Computed values

With GGA-PBEsol, we obtain for a hexagonal-diamond Ge(11-20) slab (space group P6<sub>3</sub>/mmc, No. 194) (slab thickness 10.0 Å, H-passivated) a slab thickness between the outermost non-H nuclei of 7.927 Å and a minimum interatomic distance excluding H atoms of 2.436 Å.
Calculations on an ordered Si<sub>0.5</sub>Ge<sub>0.5</sub>(100) slab (space group Pmma, No. 51) (slab thickness 5.9 Å, H-passivated) with GGA-PBEsol yield a slab thickness between the outermost non-H nuclei of 3.912 Å and a minimum interatomic distance excluding H atoms of 2.343 Å.
Calculations on a Si(001) slab (slab thickness 9.5 Å, H-passivated) with GGA-PBEsol yield a slab thickness between the outermost non-H nuclei of 8.100 Å and a minimum interatomic distance excluding H atoms of 2.342 Å.
With GGA-PBEsol, we obtain for an ordered Sn<sub>0.5</sub>Ge<sub>0.5</sub>(11-20) slab (space group P3m1, No. 156) (slab thickness 8.6 Å, H-passivated) a slab thickness between the outermost non-H nuclei of 6.891 Å and a minimum interatomic distance excluding H atoms of 2.464 Å.